Mg4Pd3 (R-3); r²SCAN+rVV10+SOC (remark: doubtful); density of states within about 0.4 eV of the Fermi level: 0.371 states/eV per atom
tetragonal As2CuPtSr (#129), neutral arsenic self-interstitial, 30-atom cell; r²SCAN; density of states within about 0.4 eV of the Fermi level: 0.275 states/eV per atom
tetragonal IrMg2Si2 (#127), neutral iridium self-interstitial, 40-atom cell; OFR2; density of states within about 0.4 eV of the Fermi level: 0.215 states/eV per atom
PdNi2S4 (I41/amd); TPSS; density of states within about 0.4 eV of the Fermi level: 0.573 states/eV per atom